DFT results

At the r²SCANh level, Ag8Cu8Al16GeS31 (Cm) shows an energy of formation of -0.90 eV per atom. At the r²SCAN+rVV10 level, orthorhombic AlAs2Cs6Li5Se2Te2 (#28) shows an energy of formation of -1.15 eV per atom.